1. rutile SnO2 (P42/mnm), Nb on Sn's site next to a vacancy of O: PBE0 transition level above valence band (+3/+1) 2.66 eV
2. Mn11Pd21 (P4/mmm), (100) surface, ending in Mn4Pd4 over Mn2Pd6: DFT-r2SCAN work function 4.39 eV
3. ZnWO4 (C2/c), neutral Zn vacancy, Zn-rich: r2SCAN+rVV10 change of net moment 0.0 μB
4. Ti₈ON₄ (P4̄m2, tetragonal): DFT-r2SCAN energy of formation -1.70 eV/atom
5. MgZnSe₂ (Cm, monoclinic), Al replacing Zn (Al_Zn), site 2a at 0.75 0 0.25, in the growth that favours it most: r2SCAN+rVV10 with HSE06 band edges formation energy with Fermi level at valence band top (charge +1) -1.86 eV, formation energy with Fermi level at valence band top (charge 0) 1.09 eV, formation energy with Fermi level at valence band top (charge -1) 4.47 eV
6. Ni₂RhTe₆(21̄1̄2) slab (P3̄1m, trigonal), outermost layer 3 Te, subsurface Ni₂Rh: r2SCAN+rVV10 surface energy 0.58 J/m2
7. half-Heusler yttrium palladium bismuthide(110) slab (F4̄3m, cubic), outermost layer YPdBi, subsurface YPdBi: DFT-r2SCAN work function 3.54 eV
8. Cu₃Ag (P4/mmm, tetragonal), Ca in dilute solid solution: DFT-r2SCAN (remark: it replaces Ag; with a chemical potential of 0.0 eV for the replaced atom) heat of solution from its element 0.19 eV
9. trilithium heptaphosphide (Li₃P₇) (P2₁2₁2₁, orthorhombic), S replacing P (S_P), site 4a at 0.03 0.93 0.23, in the growth that favours it most: r2SCAN with HSE06 band edges (remark: further charges may be stable) formation energy with Fermi level at valence band top (charge +1) 0.90 eV, formation energy with Fermi level at valence band top (charge 0) 2.41 eV, formation energy with Fermi level at valence band top (charge -1) 3.83 eV
10. Ru₇IrO₁₆(011) slab (Immm, orthorhombic), outermost layer half a plane of Ru, subsurface O and IrO₂: DFT-r2SCAN work function 5.19 eV
11. α-bismuth sesquioxide, interstitial O (Oᵢ), in the growth that favours it most: r2SCAN with HSE06 band edges formation energy with Fermi level in mid gap 1.15 eV
12. Sc₀.₂₅Al₀.₇₅N (P6₃mc, hexagonal), disordered solid solution: DFT-HSE06 calculated band gap 4.92 eV
13. FeCo(100) slab (Fd3̄m, cubic), outermost layer FeCo, subsurface FeCo: DFT-r2SCAN work function 3.77 eV
14. ScIr₂Ga(111) slab (P4/mmm, tetragonal), outermost layer ScIr₂Ga, subsurface ScIr₂Ga: DFT-r2SCAN surface energy 1.77 J/m2
15. Ag₂Al₂TeS₃ (C2, monoclinic), Ag monovacancy (V_Ag): r2SCAN with HSE06 band edges (remark: further charges may be stable) transition level above valence band (0/-1) 0.55 eV, transition level below conduction band (0/-1) 2.05 eV
16. Y6WO12 (R-3), Y vacancy, in the growth that favours it most: r2SCAN with HSE06 band edges formation energy with Fermi level at valence band top (charge +3) 2.09 eV, formation energy with Fermi level at valence band top (charge +1) 3.77 eV, formation energy with Fermi level at valence band top (charge 0) 5.48 eV, formation energy with Fermi level at valence band top (charge -1) 7.09 eV, formation energy with Fermi level at valence band top (charge -2) 8.52 eV, formation energy with Fermi level at valence band top (charge -3) 10.41 eV
17. orthorhombic zinc germanium dinitride, C replacing N (C_N), site 4a at 0.1 0.14 0.39: r2SCAN with HSE06 band edges transition level above valence band (0/-1) 1.42 eV, transition level below conduction band (0/-1) 1.83 eV
18. Ga₄Sb₃As (I4̄2m, tetragonal), Ce replacing Ga (Ce_Ga), in the growth that favours it most: r2SCAN+rVV10 with HSE06 band edges formation energy with Fermi level in mid gap 2.70 eV
19. Nb₂Mn₃Ni(101̄1) slab (P6₃/mmc, hexagonal), outermost layer 2 Mn, subsurface Ni: DFT-r2SCAN work function 4.19 eV
20. hafnium zirconate (HfZrO₄) (Pc, monoclinic), W-Y pair (W_Hf–Y_Zr), an ordered alloy: DFT-HSE06 (remark: some electrons of W_Hf–Y_Zr(-7) may be the host's own; W_Hf–Y_Zr(-7) may not be converged; some electrons of W_Hf(-6) may be the host's own; W_Hf(-6) may not be converged; the host may rearrange around W_Hf(-6)) binding energy (positive if they attract) (W_Hf(-6) + Y_Zr(-1) → W_Hf–Y_Zr(-7)) -0.37 eV
21. Te2O3F2 (P-1), F on O's site, site 2i at 0.14 0.68 0.07: r2SCAN+rVV10 with HSE06 band edges (remark: further charges may be stable) transition level above valence band (+1/-1) 3.38 eV, transition level below conduction band (+1/-1) 1.28 eV
22. scandium(III) iodide (ScI₃) (R3̄, rhombohedral), Zn replacing Sc (Zn_Sc): r2SCAN+rVV10 with HSE06 band edges (remark: further charges may be stable) emission width at 300 K (electron capture at charge 0) 0.51 eV
23. CdZnTe2 (R3m), Te on Zn's site: r2SCAN+rVV10 with HSE06 band edges transition level above valence band (+1/0) 0.36 eV, transition level below conduction band (+1/0) 1.33 eV, transition level above valence band (0/-1) 1.16 eV, transition level below conduction band (0/-1) 0.53 eV, transition level above valence band (-1/-2) 1.19 eV, transition level below conduction band (-1/-2) 0.50 eV
24. beta-cadmium diphosphide (P4₃2₁2, tetragonal), Si replacing P (Si_P), site 8b at 0.19 0.71 0.43: DFT-HSE06 transition level above valence band (+1/0) 0.17 eV, transition level below conduction band (+1/0) 1.97 eV, transition level above valence band (0/-1) 0.71 eV, transition level below conduction band (0/-1) 1.43 eV